Calculated properties

amorphous InGaZnO4, H atom (neighbours Zn at 1.70 Å (which has 3 O), Zn at 1.99 Å (3 O), In at 2.07 Å (5 O); nearest O at 2.62 and 2.73 Å) at an O vacancy holding one H (charge +1; as H on metal; the missing O was bonded to 1 In and 3 Zn; nearest metals Zn at 1.8 Å, Zn at 2.0 Å, In at 2.2 Å, Zn at 2.6 Å and Ga at 3.3 Å)
functional: LAK on r2SCAN geometries
remark: such values missed their lab check, which had only other elements; a learned potential made the glass
quadrupole coupling C_Q of ²H: -0.038 MHz
field-gradient asymmetry η: 0.62

amorphous indium gallium oxide with an atomic In:Ga ratio of 1:1, H atom (of a hydroxyl; nearest O at 1.008 and 1.60 Å; its O has Ga at 1.96 Å (which has 5 O), In at 2.09 Å (6 O)) at interstitial H (charge +1; as a hydroxyl; nearest metals Ga at 2.5 Å, Ga at 2.7 Å, In at 2.7 Å, In at 2.7 Å and Ga at 2.8 Å)
functional: LAK on r2SCAN geometries
remark: such values missed their lab check, which had only other elements; a learned potential made the glass
quadrupole coupling C_Q of ²H: 0.170 MHz
field-gradient asymmetry η: 0.06

amorphous In-Zn oxide (In:Zn = 1:3), H atom (neighbours Zn at 1.64 Å (which has 3 O), Zn at 1.68 Å (2 O), Zn at 2.14 Å (4 O); nearest O at 2.50 and 2.55 Å) at an O vacancy holding one H (charge -1; as H on metal; the missing O was bonded to 1 In and 3 Zn; nearest metals Zn at 1.5 Å, Zn at 1.8 Å, In at 2.0 Å, Zn at 2.5 Å and Zn at 3.1 Å)
functional: r²SCAN
remark: such values missed their lab check, which had only other elements; a learned potential made the glass; it may ionize in a larger cell; metals trap two of the electrons, and in HSE06 such forms are almost never as stable as charge +1
quadrupole coupling C_Q of ²H: 0.057 MHz
field-gradient asymmetry η: 0.80

a-InGaZnO (In:Ga:Zn = 2:1:1), H atom (neighbours In at 1.84 Å (which has 4 O), In at 2.05 Å (5 O); nearest O at 2.96 and 2.96 Å) at an O vacancy holding one H (charge -1; as H on metal; the missing O was bonded to 4 In; nearest metals In at 1.9 Å, In at 2.4 Å, In at 2.7 Å, In at 2.9 Å and In at 3.5 Å)
functional: HSE06 on r2SCAN geometries
remark: such values missed their lab check, which had only other elements; a learned potential made the glass; it may ionize in a larger cell; metals trap two of the electrons, and in HSE06 such forms are almost never as stable as charge +1
quadrupole coupling C_Q of ²H: 0.059 MHz
field-gradient asymmetry η: 0.14

a-InGaZnO (In:Ga:Zn = 1:1:2), H atom (of a hydroxyl; nearest O at 0.983 and 2.06 Å; its O has Zn at 2.03 Å (which has 4 O), Zn at 2.11 Å (5 O), In at 2.18 Å (6 O)) at interstitial H (charge +1; as a hydroxyl; nearest metals In at 2.5 Å, Zn at 2.5 Å, Zn at 2.5 Å, Ga at 2.9 Å and In at 3.2 Å)
functional: LAK on r2SCAN geometries
remark: such values missed their lab check, which had only other elements; a learned potential made the glass
quadrupole coupling C_Q of ²H: 0.244 MHz
field-gradient asymmetry η: 0.05